crystal	symmetry	system	method	result
Ag5Al2	C2/c	-	AM05	density of states within about 0.4 eV of the Fermi level 0.269 states/eV per atom
ScAu₄As₂	P4₂/mnm	-	DFT-r2SCAN	density of states within about 0.4 eV of the Fermi level 0.350 states/eV per atom
Lu₆Se₅	C2/m	-1.6% biaxial strain in the (001) plane	SOGGA	density of states within about 0.4 eV of the Fermi level 0.539 states/eV per atom
MnGeTe₃	R-3	no spin	rev-vdW-DF2	density of states within about 0.4 eV of the Fermi level 1.259 states/eV per atom; energy relative to the ferromagnetic start 694.3 meV per Mn atom